DFT results

the reactant complex of the gas-phase reaction CH3CH2SH + Si(OH)3(Si(OH)3) → SiH(OH)3 + Si(OH)3(SCH2CH3) (singlet; second reactant: a molecular model of an oxygen vacancy, which is an Si-Si bond; surface modeled: silica) was studied in PBE0-D3(BJ)//ωB97X-D3(BJ) (remark: not checked against measurements), where its ΔH_298 with respect to the isolated reactants equals -29.4 kJ/mol.

Within HSE06 ΔSCF on r2SCAN+rVV10 geometries, a surface Zn atom (bonded to 4 O; 1.1 Å below the adsorbate-free surface's top heavy atom) beside intact adsorbed MoF6 on amorphous InGaZnO₄ bearing 6.9 OH groups per square nanometer (θ = 0.86 nm⁻²) (remark: its lab check passed, but had no case like this; one small patch, and a learned potential made the glass; the surface is metastable, as it has a lower form; at best metastable, as a reacted form is lower; a bond of the surface opens) is found to have a Zn 2p3/2 chemical shift referenced to the substrate's own Zn 2p3/2 line of 1.15 eV.

An O atom (bonded to 3 In; 3.99 Å from the defect) at an O vacancy holding two H (charge +2; as one H on metal and a hydroxyl; the missing O was bonded to 3 In and 1 Zn; nearest metals In at 2.0 Å, In at 2.5 Å, In at 2.6 Å, Zn at 2.6 Å and In at 3.6 Å) in amorphous 5:1:3 indium-gallium-zinc oxide was studied in r²SCAN (remark: not checked against measurements; a learned potential made the glass; without the cell's charged background, about 0.2 eV higher per unit of positive charge; with the core hole its sign may differ), where its initial-state O 1s core-level shift (CLS) from the mean O binding energy in the defect-free film equals -0.49 eV and its initial-state O 1s core-level shift (CLS) from the same atom's binding energy in the pristine structure equals 0.06 eV.

Sn replacing S (SnS) in CdI2-type hafnium disulphide was studied in DD-RSH-CAM, where its E(2+/0) - E_VBM equals 1.56 eV and its E_CBM - E(2+/0) equals 0.48 eV.

Within GGA-PBEsol, P substituting for Ti in an off-center position in TiSi (titanium monosilicide) (space group Pnma, No. 62) (remark: not checked against measurements) is found to have a relative formation energy of P (most stable site = 0) under extreme Ti-rich conditions, at which a native defect forms at no energy cost of 6.83 eV, a relative formation energy of P (most stable site = 0) under extreme Si-rich conditions, at which a native defect forms at no energy cost of 0.16 eV and a relative formation energy of P (most stable site = 0) at chemical potentials midway between the two limits of 3.49 eV.

Within RPBE + defect scattering theory, the Al self-interstitial (Alᵢ) in Cu₃Al (space group Pmmn, No. 59) (a < b setting) (remark: not checked against measurements; may not be converged with the cell's size; a host atom left its site as it relaxed; may depend on the cell's size; another form has nearly the same energy) is found to have a Δρ_0,avg/c in the dilute limit of 7.60 μΩ cm per at.%.

Within TASK on r2SCAN geometries, cubic SiC (3C, F-43m) with 3.12% of the carbon atoms replaced by tellurium (1.5×10²¹ cm⁻³) (neutral dopants arranged periodically, fixed undoped r2SCAN cell, without spin-orbit interaction) (remark: the same calculation in HSE06 missed its lab check) is found to have a theoretical doping-induced change in the separation of the host-like conduction and valence band edges of -0.335 eV.

single Na atom on free-standing monolayer 1H-WS₂ with a V_WS6 vacancy complex (one W and its six S neighbours missing) (adsorption site, 74-atom periodic sheet) was studied in r2SCAN+rVV10, where its energy of the highest occupied state referenced to the atom-side vacuum level equals -5.44 eV and its lowest unoccupied eigenvalue aligned to the electrostatic vacuum potential on the atom's side equals -5.18 eV.

Within r2SCAN+rVV10, the clean Ni(100) surface after uptake of 4.2 S atoms/nm² (surface area of 0.96 nm² per cell) (remark: this method missed its lab check on level shifts) is found to have a WF of 5.33 eV and a ΔΦ relative to the unmodified surface of 0.27 eV.

formation of the C₆H₆⁺ fragment ion via e⁻ + Ru(C₆H₆) → Ru + C₆H₆⁺ + 2e⁻ in the gas phase was studied in CCSD(T)//ωB97X-D3(BJ) (remark: not checked against measurements; some of this molecule's thresholds have a large triples correction; an atom's spin-orbit lowering may be too small), where its E_th (thermochemical, 0 K) equals 11.28 eV.

the aqueous equilibrium [WO2(OH)2(H2O)2] + C6H6O ⇌ [WO2(C6H5O)(OH)(H2O)2] + H2O (ligand, in any protonation state: phenolate) was studied in DLPNO-CCSD(T)/CBS//B3LYP-D4 plus ωB97M-V/SMD solvation with no outer waters (remark: not checked against measurements, and ωB97M-V/SMD's mean absolute error on binding constants is 8.1 log units), where its log10 equilibrium constant (25 °C) equals -1.5.

Within r2SCAN+rVV10, Sn-doped, O-deficient polar orthorhombic Pca2_1 ZrO₂ with Sn on 6.25% of cation sites and uncompensated vacancies on 3.12% of O sites (zero stress, one Zr₃₀Sn₂O₆₂ SQS supercell, coherent switching, oxygen moving across the cation planes, Pbcm pathway) (remark: this method missed its lab check; real films switch at far lower fields) is found to have an intrinsic coercive field from the maximum slope of the switching path, forward of 11.7 MV/cm and an E_c (intrinsic, max. path slope, backward) of 11.7 MV/cm.

Within optB88-vdW on rev-vdW-DF2 geometries, an ordered monolayer of the sulfonic acid C12H26O3S (R-SO3H → RSO3* + H*, R = dodecyl, H* on a surface anion) on bare Cu₂O(111) surface (remark: this kind of calculation missed its lab check; a non-stoichiometric surface may be more stable; at one density or more, not every molecule is bonded to the surface; at one density or more, protons moved, so the layer isn't quite the equation's product; at one density or more, includes a rearrangement of the surface) is found to have a more stable of the coverages 3.23 and 4.84 by energy per molecule of 3.23 molecules/nm².

Within r2SCAN+rVV10, SiHMe3 adsorbed on amorphous Si3N4 with 4.3 NH2 and 4.3 NH per nm² (adsorbed without dissociation, 0.86/nm²) (remark: one small patch, and a learned potential made the glass; the surface is metastable, as it has a lower form; at best metastable, as a reacted form is lower in r2SCAN+rVV10) is found to have an adsorbate net charge from Bader analysis of -0.02 e and a VL shift upon adsorption of 0.28 eV.

The reaction Mo(CO)6 → Mo(CO)5* + CO at a full inhibitor layer of benzotriazole (bound by benzotriazole + OH* → C6H4N3* + H2O; 2.1 per nm²) on amorphous SiO2 with 4.1 OH per nm² (1.45 nm² cell, gas at 10 Pa) was studied in transition-state theory on r2SCAN+rVV10 (remark: not checked against measurements; one patch of a glass that a learned potential made; the slab has a lower form; with estimated vibrations), where its log10 of the site-normalised net rate (s⁻¹) at 150 °C, parallel reactions not considered equals -9.0, its log10 of the site-normalised net rate (s⁻¹) at 250 °C, parallel reactions not considered equals -7.4 and its log10 of the site-normalised net rate (s⁻¹) at 350 °C, parallel reactions not considered equals -6.2.

an unsupported 8-cation-layer Hf₀.₅Zr₀.₅O₂ (110) slab cleaved from the tetragonal P42/nmc phase (Miller indices referred to a 3.6 × 3.6 × 5.2 Å cell, alternating Hf and Zr planes, 2 O each replaced by 2 F per surface per 26 Å² cell) was studied in HSE06 on r2SCAN+rVV10 geometries (remark: not checked against measurements; it may have no barrier to the lower form; only metastable), where its E_surf (mean of both faces, relative to the crystal and free HF and H2O at 0 K) equals -1.42 J/m2, its relative energy ΔE with the bulk m-phase (P21/c) and isolated HF and H₂O at 0 K as reference states equals -164.8 meV per cation, its ΔE_rxn per O exchanged for 2 F (clean-slab reference, HF consumed, H₂O formed, negative if favored) equals -2.489 eV, its abs(E_vac(top face) − E_vac(bottom face)) equals 0.08 eV and its ionisation energy change ΔIE from the bare film (bulk band-edge reference, two-face average) equals 0.31 eV.

the reaction Ru(PhEt)(chd)* + O* → Ru(cyclo[C(CHCH3)CHCHCHCHCH])(chd)* + OH* on Ru(0001) precovered with 7.5 O per nm² (1.59 nm² cell, PhEt: ethylbenzene, chd: 1,3-cyclohexadiene) was studied in harmonic transition-state theory on RPBE//rev-vdW-DF2 (remark: may be too fast, as any rise to the separated fragments isn't counted), where its log10 k_fwd (s⁻¹ per site, unit coverages) at 200 °C equals 8.7, its log10 k_fwd (s⁻¹ per site, unit coverages) at 300 °C equals 9.6 and its log10 k_fwd (s⁻¹ per site, unit coverages) at 400 °C equals 10.3.

Within rev-vdW-DF2, TiCl4 adsorbed on bare Mo(110) (coverage 0.89 per nm², reacted: split into TiCl2 (on Mo) and 2 × Cl (on Mo), 2 Ti-Cl bonds opened) (remark: the same calculation in r2SCAN+rVV10 missed its lab check; other products may be lower) is found to have a reaction energy for chemisorption from the gas, with reaction at the surface (negative = exothermic) of -3.78 eV.

PH₃* dissociation to PH₂* + H* on the IrAl(110) surface exposing both Al and Ir was studied in harmonic transition-state theory on r2SCAN+rVV10//rev-vdW-DF2 (remark: the same calculation in rev-vdW-DF2 missed its lab check on barriers), where its log10(k_1/s⁻¹), forward step, T = 200 °C equals 9.2, its log10(k_1/s⁻¹), forward step, T = 300 °C equals 9.7, its log10(k_1/s⁻¹), forward step, T = 400 °C equals 10.0, its log10 of the reverse rate constant in s⁻¹ at 300 °C, per site at unit coverages equals 1.4 and its base-10 logarithm of the reactive sticking coefficient at 300 °C equals 0.0.

An unsupported nanowire of diameter 0.95 nm with its axis along [110], made of CuAl₂ (copper dialuminide) (space group I4/mcm, No. 140) (42 atoms per unit cell, composition Al₂₈Cu₁₄) was studied in r²SCAN (remark: not checked against measurements), where its E − E_bulk per atom at 0 K equals 0.525 eV per atom and its (E − E_bulk)/A at 0 K (A the nominal surface area) equals 1.39 J/m2.

gaseous Ta(NMe2)⁻ (quartet, anion of: (dimethylamido)tantalum) was studied in B2GP-PLYP-D3(BJ)//ωB97X-D3(BJ) (remark: the doublet is spin-contaminated, so the true gap may differ much), where its electronic energy difference E(doublet) − E(quartet) equals 0.56 eV.

An O atom (neighbours Ga at 1.90 Å (which has 4 O), In at 2.22 Å (6 O), In at 2.32 Å (6 O)) in amorphous In-Ga-Zn oxide (In:Ga:Zn = 3:1:1) (defect-free, quenched sample 4, 1 eV broadening, energy scale calibrated to ZnO's measured peak) was studied in r2SCAN with half a core hole (remark: such values missed their lab check; a learned potential made the glass), where its O K-edge absorption onset at a cross section of 0.25 Mb equals 531.53 eV, its centre of gravity of the oxygen K-edge X-ray absorption spectrum over 528–548 eV equals 538.28 eV, its E_peak (O K-edge XAS, peak 1 of 3) equals 533.8 eV, its absorption peak position E_peak at the O K edge (peak 2 of 3) equals 537.4 eV and its photon energy at the 3rd of 3 O K-edge absorption maxima equals 543.2 eV.

Within optB88-vdW//rev-vdW-DF2, the reaction Ti(CH3)2* → Ti(CH3)* + CH3* on Si-terminated C49-TiSi2(021) (axes a < c < b) (remark: the same calculation in rev-vdW-DF2 missed its lab check; a bond is so stretched that an adsorbate may be little more than its pieces; the path may not begin at the reactant's pose; DFT didn't follow the whole path) is found to have a reaction barrier measured from the adsorbed reactant of 0.15 eV.

Within HSE06, a Si dangling bond (backed by two Si and one Ge, a centre of the Pb family) near the interface of SiO₂ layer on Si₀.₅Ge₀.₅(001) strained to match silicon in-plane (0.9 Å into the Si0.5Ge0.5 from interface 1, total charge +1, reaction: Si-H + H on an anion → bare Si + H2) (remark: one path at one site in one model; the reactants have a lower arrangement; this method missed its lab check) is found to have an activation energy of the forward reaction of 0.63 eV and a reaction energy, ΔE of 0.43 eV.